Calculated properties

1. CdFe2I2Br6 (P-3): r2SCAN+U+rVV10 shifted to the HSE06 gap no(589 nm) 2.31, refractive index along the c axis at 589 nm 4.25